Formula, System, Theory, Remark, ¹⁷O C_Q [MHz]
amorphous InGaZnO4, "O atom (bonded to 4 Zn; 2.98 Å from the defect) at an O vacancy holding one H (charge +1; as H on metal; the missing O was bonded to 3 In and 1 Zn; nearest metals In at 2.1 Å, In at 2.3 Å, In at 2.4 Å, Zn at 2.4 Å and Zn at 3.0 Å)", HSE06 on r2SCAN geometries, such values missed their lab check; a learned potential made the glass, 3.72